- amorphous 1:4:1 indium-gallium-zinc oxide, O atom (bonded to 1 In, 2 Ga and 1 Zn at 1.88 to 2.35 Å), quenched structure 6, no defects: r²SCAN with semicore states (remark: such values missed their lab check; a learned potential made the glass) NQCC C_Q for ¹⁷O 2.19 MHz
- β-Si3N4(0001) surface terminated with 6.0 NH2 and 6.0 NH per nm², band of the antisymmetric N-H stretch of weakly hydrogen-bonded NH2 bonded to Si (6 modes per cell) at the reacting site before the step N-H* + HfBr4 → N-HfBr3* + HBr, lateral cell size 1.5 nm²: DFT-PBEsol (remark: such values missed their lab check in r2SCAN+rVV10) intensity-weighted mean harmonic frequency 3509 1/cm
- Ga2O3 (amorphous), O atom (bonded to 3 Ga; 3.41 Å from the defect) at an O vacancy (charge +2; the missing O was bonded to 3 Ga; nearest metals Ga at 2.4 Å, Ga at 2.5 Å, Ga at 2.7 Å, Ga at 3.1 Å and Ga at 3.7 Å): DFT (r2SCAN) (remark: such values missed their lab check; a learned potential made the glass; includes a lasting rearrangement of the glass) NQCC C_Q for ¹⁷O -4.95 MHz, asymmetry ηQ of the quadrupole coupling tensor 0.83
- bare Au(111), ordered monolayer of the amine C18H39N (R-NH2 → RNH2*, R = octadecyl), 5.49 molecules per nm², 2 per cell: BEEF-vdW on rev-vdW-DF2 geometries (remark: this kind of calculation missed its lab check; such changes were mostly too negative; without the herringbone reconstruction; not every molecule is bonded to the surface) coating-induced work function change -2.06 eV